Computed values

WMgO4 in C2/c, no. 15 was studied in r²SCAN+rVV10, where its specific heat at constant volume at 298 K equals 0.395 J/(g K). Within HSE06+SOC, holes in Cu2HgSiTe3Se in Cm is found to have a maximum power factor divided by relaxation time at room temperature with a Seebeck coefficient magnitude of at least 100 μV/K of 3.3 ×10¹⁰ W/(m K² s) and a maximum power factor divided by relaxation time at 600 K with a Seebeck coefficient magnitude of at least 100 μV/K of 19 ×10¹⁰ W/(m K² s). Within DFT-r2SCAN, VAlLa3S7 in P63, no. 173 is found to have a one-dimensional rms displacement of La atoms at 298 K of 0.092 angstrom, a one-dimensional rms displacement of Al atoms at 298 K of 0.091 angstrom, a one-dimensional rms displacement of V atoms at 298 K of 0.083 angstrom and a one-dimensional rms displacement of S atoms at 298 K of 0.093 angstrom. Within DFT-r2SCAN, SnAlCuSe4 in I-4, no. 82 is found to have an ordinary refractive index of 2.842 and a refractive index for polarisation parallel to the c-axis of 2.928. TlBF4 in Pnma, no. 62 was studied in DFT-r2SCAN, where its formation enthalpy equals -2.8 eV/atom. In2Te5(I) was studied in r²SCAN+SOC (remark: The undoped crystal's own electrons and holes change the coefficient by 10 μV/K or more up to 10¹⁸ per cm³ at 900 K, and the second set's often at heavier doping and lower temperature too. Those values hang on the gap, and on giving electrons and holes the same relaxation time. r2SCAN usually makes a gap too narrow. HSE06 gives these bands a gap of 1.22 eV), where its largest principal value of the undoped σ/τ tensor at 600 K equals 0.0014 ×10¹⁸ per Ω m s, its largest principal value of the undoped σ/τ tensor at 900 K equals 0.055 ×10¹⁸ per Ω m s, its second-largest principal value of intrinsic σ/τ at 600 K equals 0.00057 ×10¹⁸ per Ω m s, its second-largest principal value of intrinsic σ/τ at 900 K equals 0.021 ×10¹⁸ per Ω m s, its smallest principal value of intrinsic σ/τ at 600 K equals 0.00025 ×10¹⁸ per Ω m s and its smallest principal value of intrinsic σ/τ at 900 K equals 0.010 ×10¹⁸ per Ω m s. NaBr·2H2O in P21/c was studied in r²SCAN+rVV10, where its formation enthalpy equals -1.2 eV/atom. Experimentally, it has a formation enthalpy of -951.9 kJ/mol for NaBr(H2O)2. SnGe7Te8 in R3m, no. 160 was studied in r²SCAN+rVV10, where its average frequency weighted by the Sn partial VDOS equals 92 1/cm, its average frequency weighted by the Ge partial VDOS equals 112 1/cm and its average frequency weighted by the Te partial VDOS equals 94 1/cm. Within DFT-r2SCAN, In3Cs in I-4m2, no. 119 is found to have a peak electromechanical coupling k² of the shear thickness mode of 0.5 %, a maximum effective transverse piezoelectric stress constant of a clamped thin film of 0.20 C/m2 and a maximum energy harvesting figure of merit of 0.12 GPa. Within DFT-r2SCAN, HfO2 in Pbca (at 300 K) is found to have an a-axis lattice thermal conductivity of 12 W/m-K, a phonon thermal conductivity along b of 11 W/m-K and a lattice thermal conductivity along the c axis of 9.8 W/m-K. When HfO2 (phase not stated) is measured, the thermal conductivity is 1.14 W/(m K) (298 to 698 K). Within r²SCAN+rVV10, La2Cl5 in P21/m, no. 11 (at 300 K) is found to have a lattice thermal conductivity of 2.6 W/m-K, a k_L (no isotope scattering) of 2.6 W/m-K, a lattice thermal conductivity κ_L for 100 nm grains of 1.8 W/m-K, a phononic thermal diffusivity of 1.8 mm²/s, a volumetric specific heat at constant volume of 1.42 MJ/(m³ K) and a heat-capacity-weighted phonon–phonon linewidth in per cent of frequency of 1.8. BaMg2Si2 in I4/mmm was studied in r²SCAN+SOC (remark: The undoped crystal's own electrons and holes change the coefficient by 10 μV/K or more up to 10²¹ per cm³ at 300 K, up to 10²¹ at 600 K and up to 10²¹ at 900 K, and the second set's often at heavier doping and lower temperature too. Those values, of which some even have their sign reversed, hang on the overlap, and on giving electrons and holes the same relaxation time. r2SCAN can close a real gap. HSE06 gives these bands no gap), where its thermoelectric power of the undoped crystal at room temperature equals 2 μV K⁻¹, its thermoelectric power of the undoped crystal at 600 K equals -1 μV K⁻¹ and its thermoelectric power of the undoped crystal at 900 K equals -11 μV K⁻¹. PdTl2Rb2O6 in C2/m, no. 12 (at 300 K) was studied in DFT-r2SCAN, where its percentage ratio of third-order to harmonic forces under classical thermal sampling equals 17, its percent of heat-carrying phonon scattering due to four-phonon processes equals 11 and its percentage contribution of tunneling to thermal conductivity equals 5. Within DFT-r2SCAN, In2PdCa in Cmcm, no. 63 is found to have a plasma energy ħω_p along a of 4.8 eV, a plasma frequency along the b axis of 4.2 eV and a Drude plasma energy ħω_p in the c direction of 5.6 eV. Within HSE06+SOC, p-type transport in weberite-type Ag2Te2O7 (remark: The holes are so heavy that they may hop rather than move in bands, which the calculation assumes) is found to have a maximum S²σ/τ at room temperature of 11 ×10¹⁰ W/(m K² s), a maximum S²σ/τ at 600 K of 14 ×10¹⁰ W/(m K² s) and a maximum S²σ/τ at 900 K of 15 ×10¹⁰ W/(m K² s). Within r²SCAN+U and HSE06, CrBiAsO6 in C2, no. 5 is found to have a static relative permittivity of 33. Within DFT-r2SCAN, Ho2OSeF2 in P63/m is found to have a phonon free energy at 50 K of 45 meV per atom, a phonon free energy at 100 K of 42 meV per atom, a phonon free energy at 200 K of 28 meV per atom, a phonon free energy at 298 K of 5 meV per atom, a phonon free energy at 600 K of -107 meV per atom and a phonon free energy at 1000 K of -314 meV per atom. Within r²SCAN+rVV10, ZnRb3Br5 in Pnma, no. 62 is found to have an average on-site harmonic force constant for rubidium of 25 N/m, an average on-site harmonic force constant for zinc of 119 N/m and an average on-site harmonic force constant for bromine of 51 N/m. Within DFT-r2SCAN, ScIn3S6 in P21/m is found to have an average on-site harmonic force constant for scandium of 87 N/m, an average on-site harmonic force constant for indium of 122 N/m and an average on-site harmonic force constant for sulfur of 114 N/m. P-type transport in SnMgF4 in P-1, no. 2 was studied in r²SCAN+SOC, where its absolute Seebeck coefficient S(T = 300 K) at doping level N = 1e+18 cm⁻³ equals 618 μV K⁻¹, its absolute Seebeck coefficient S(T = 300 K) at doping level N = 1e+19 cm⁻³ equals 420 μV K⁻¹, its absolute Seebeck coefficient S(T = 300 K) at doping level N = 1e+20 cm⁻³ equals 227 μV K⁻¹ and its absolute Seebeck coefficient S(T = 300 K) at doping level N = 1e+21 cm⁻³ equals 65 μV K⁻¹. Electrons in AgCuHgSnS4 in I-4 was studied in r²SCAN+SOC (remark: The undoped crystal's own electrons and holes change the coefficient by 10 μV/K or more up to 10¹⁸ per cm³ at 300 K, up to 10¹⁹ at 600 K and up to 10¹⁹ at 900 K, and the second set's often at heavier doping and lower temperature too. Those values hang on the gap, and on giving electrons and holes the same relaxation time. r2SCAN usually makes a gap too narrow. HSE06 gives these bands a gap of 0.72 eV), where its absolute Seebeck coefficient S(T = 300 K) at doping level N = 1e+18 cm⁻³ equals -85 μV K⁻¹ and its absolute Seebeck coefficient S(T = 300 K) at doping level N = 1e+19 cm⁻³ equals -59 μV K⁻¹. Within r²SCAN+rVV10 and r²SCAN, Cd5Te4Se in P3m1, no. 156 is found to have a strongest infrared line wavenumber of 145 1/cm, an integrated intensity of the strongest infrared absorption band of 461 km/mol, a total IR intensity of 1255 km/mol and a maximum polar LO phonon wavenumber of 192 1/cm. Within DFT-r2SCAN, perovskite InBiO3 in Pna21, no. 33 is found to have a one-dimensional rms displacement of Bi atoms at 298 K of 0.082 angstrom, a one-dimensional rms displacement of In atoms at 298 K of 0.072 angstrom and a one-dimensional rms displacement of O atoms at 298 K of 0.091 angstrom. Within DFT-r2SCAN, α-Mg2GeO4 is found to have an average ħω_LO of 79 meV.